Calculated properties

Formula	Symmetry	System	Theory	Remark	Result	experiment
NiAs-type MgSe	-	-	HSE06	-	formation enthalpy -1.4 eV/atom	MgSe (phase not stated): formation enthalpy -65.2 kcal/mol (298 K)
Zr4N5	I4/m	-	r²SCAN	-	magnetic moment per atom 0.0 μB/atom	-
LiBiSeI2	P3c1	-	r2SCAN+D4	-	energy barrier for interlayer sliding 0.89 meV/Å²	-
calcite-type GaBO3	-	-	HSE06	-	theoretical direct band gap 6.26 eV	-
BiIn2O3F3	P21/c	-	r²SCAN	-	formation enthalpy -2.2 eV/atom	-
Rb3BiO	Cm	(20-1) surface	r2SCAN+rVV10	may be polar	surface formation energy 0.2 J/m^2	-
Tl2ThTe3	C2/m	-	r2SCAN+rVV10	-	magnetic moment per atom 0.0 μB/atom	-
Tm2Be2O5	P-1	-	HSE06	4f levels left out	theoretical direct band gap 5.87 eV; theoretical band-gap energy (incl. SOC) 5.68 eV	-
WReAl2Ge2(103)	P4mm	-	LDA	-	surface formation energy 2.3 J/m^2	-
kesterite-type Cu2ZnSiS4	-	-	a fit to the RPA's screening (on r2SCAN's bands)	-	range-separation parameter 1.31 Å⁻¹	-
CaEr2S4	Pnma	-	the study of doping limits (r2SCAN, against HSE06's band edges)	-	depth of the n-type pinning level below the bottom of the conduction band -0.53 eV; E_pin(p-type) − E_VBM 0.89 eV; lower of the two doping limits, each measured into the gap from its band edge -0.53 eV	-
Na2Si25C24H15I	P1	-	HSE06	-	theoretical band-gap energy (incl. SOC) 2.60 eV	-